DFT results

We ran r2SCAN on neutral interstitial H in indium gallium arsenide (In₂GaAs₃) in P3m1, #156 (24-atom supercell) and found that its maximum atomic displacement in the host lattice is 0.461 Å.

We ran PET-MAD-S 1.6 (machine-learned potential) on the (110) surface of Hg2SeTe in Pmc21 (7.8 Å film) and found that its surface energy γ is 0.16 J m⁻².

We ran PBE on a neutral missing Si atom (next to 4 Pt and 2 Ti) in titanium platinum nickel silicide (Ti₄Pt₃NiSi₈) in Pm, #6 (32-atom supercell) and found that its density of states within about 0.4 eV of the Fermi energy is 0.618 states/eV per atom.

We ran PW91 on a (101) surface slab of strontium nickel arsenide (SrNi₂As₂) (thickness ≈ 8 Å, indices referred to the ordered cell) and found that its density of states within about 0.2 eV of the Fermi energy is 0.709 states/eV per atom.

When the (100) surface of GeSi₂ in C2/m, #12 (11.8 Å slab, dangling bonds saturated with H) is calculated with MS2, the IP is 4.92 eV.

We ran r2SCAN+D3(BJ) on a sheet of ZrSn2S3Se3 in Cm (2 layers) and found that its cleavage energy is 0.30 J m⁻².

We ran PET-OMAD-S (machine-learned potential) on SnGeSe₂S₂ in P2/m, #10 (remark: doubtful: it includes the strain energy of another functional's geometry) and found that its ΔE_mix vs. P2/m SnGeSe₄ and P2/m SnGeS₄ is -0.117 meV atom⁻¹.

When substitutional Cu on the Pt site in YPtBi intermetallic in F4̄3m, #216 (25% Cu doping) is calculated with LDA (VWN), the calculated E_LUMO − E_HOMO is 0.000 eV.

When substitutional N on the S site in SnPtSSe₃ in P3m1, #156 (1-in-4 replacement) is calculated with LDA, the density of states within about 0.4 eV of the Fermi energy is 0.189 states/eV per atom.

When lanthanum yttrium aluminum oxide (LaYAl₂O₆) in P4/mmm, #123 is calculated with PBE, the ΔE_mix vs. Pm3̄m LaAlO₃ and Pm3̄m YAlO₃ is 4.202 meV atom⁻¹.

When TiMoN2 in P-3m1 is calculated with PBE, the unit-cell parameter a is 2.865 Å, the c is 5.571 Å, the ρ_calc is 7.205 g/cm3, the mean nearest-neighbour (NN) spacing is 2.148 Å and the minimum nearest-neighbour distance is 2.133 Å.

When the (112̄0) surface of Ni₂PAs in P6̄m2, #187 (5.2 Å thick) is calculated with r2SCAN, the calculated band gap Eg is 0.00 eV.

We ran PET-OMat-S (machine-learned potential) on titanium ruthenium vanadium oxide (TiRuV₂O₆) in R3, #146 and found that its highest Γ-point phonon frequency of the simulation cell is 615.6 cm⁻¹.

We ran r2SCAN on lithium strontium indium phosphide (LiSrIn₃P₄) in P4̄3m, #215 and found that its calculated largest spacing between adjacent energy levels near the Fermi level is 0.811 eV and its calculated E_LUMO − E_HOMO is 0.811 eV.

We ran HSE03 on copper oxide (Cu₂O) in Pn3̄m, #224 and found that its calculated direct band gap is 1.795 eV. Measurements on Cu2O (Pn-3m) find a band gap of 2.1 eV (298 K).

When substitutional P on the S site in a sheet of In₆TeSe₃S₂ (1-in-6 replacement) is calculated with HSE06@PBE (remark: doubtful), the IP is 6.17 eV.

When the (110) surface of Na₂ClF in P4/mmm, #123 (10.6 Å thick) is calculated with PBEsol, the EA is 1.37 eV.

When the (100) surface of lanthanum iridium nickel arsenide (LaIrNiAs₂) in P4/nmm, #129 (8.7 Å thick) is calculated with r2SCAN, the vacuum work function is 4.06 eV.

When substitutional N on the O site (site 3 of 4) in Li₂ZnGeO₄ in Pc, #7 (6.25% N doping) is calculated with PBE, the total spin magnetic moment of the cell is 1 Bohr magnetons and the largest local spin magnetic moment μ_spin is 0.277 Bohr magnetons.

When substitutional Sn on the In site (11-fold site) in Pd₂In₃ intermetallic in P3̄m1, #164 (1-in-18 replacement) is calculated with PBEsol (remark: doubtful: it includes the strain energy of another functional's geometry), the substitution energy E_sub is 0.21 eV.

When an isolated sheet of MoSeTe is calculated with PBE, the calculated band gap Eg is 1.36 eV.

We ran rSCAN on the (010) surface of yttrium oxide (Y₂O₃) in Pbcn, #60 (8.7 Å thick) (remark: doubtful: it includes the strain energy of another functional's geometry) and found that its surface energy γ is 1.59 J m⁻². Experimentally, Y2O3 (cubic, Ia-3) has a mean surface energy of 1.66 J/m² (surface enthalpy).

When Y₂VPO₈ in I4̄m2, #119 is calculated with PBEsol, the ρ_calc is 4.279 g/cm3, the mean nearest-neighbour (NN) spacing is 1.741 Å, the unit-cell parameter a is 7.009 Å, the c is 6.126 Å, the average bond length from V to its 4 closest atoms is 1.704 Å and the average bond length from P to its 4 closest atoms is 1.555 Å.

When hafnium tin sulfide (HfSnS₄) in C2/m, #12 is calculated with PBE+D3(BJ), the volume is 22.3 Å³/atom.

We ran optB86b-vdW on a (100) film of VO2 (about 9 Å thick, with Se for the outermost O) and found that its magnetization M is 0.35 μB/atom.

We ran MACE-MPA-0 (machine-learned potential) on the (112̄0) surface of Hg₂AsI in R3m, #160 (6.7 Å thick) and found that its surface energy γ is 0.04 J m⁻².

We ran HSE06@PBE on monoclinic Li₂SO₄ and found that its calculated band gap Eg is 8.13 eV.

We ran vdW-DF-C09 on the (100) surface of RuCuAl₄ intermetallic in I422, #97 (12.0 Å thick) and found that its calculated band gap Eg is 0.00 eV.

We ran PBEsol on substitutional Sb on the Ta site in a sheet of tantalum selenide (TaSe₂) (8.33% Sb doping) and found that its density of states within about 0.4 eV of the Fermi energy is 0.521 states/eV per atom.

When hafnium titanium oxide (HfTiO₄) in I4̄m2, #119 is calculated with PBE, the orientationally averaged electronic relative permittivity εr,∞ is 5.388, the long-wavelength refractive index n∞ averaged over polarisation directions is 2.321 and the extraordinary minus ordinary refractive index is -0.146. In the lab, HfTiO4 (orthorhombic, Pbcn) shows a refractive index of 2.08 (film, at 550 nm, as deposited, XPS Hf:Ti 0.48:0.52).

We ran rSCAN on Cd4Hg2SeSTe4 in C2 and found that its average electron effective mass is 0.05 m_0.

We ran LDA on a (10-10) film of TiCrSb2 (about 14 Å thick, with P for the outermost Sb) and found that its density of states within about 0.2 eV of the Fermi energy is 0.695 states/eV per atom, its degree of spin polarisation around EF is 19.60 % and its largest local spin magnetic moment μ_spin is 2.512 Bohr magnetons.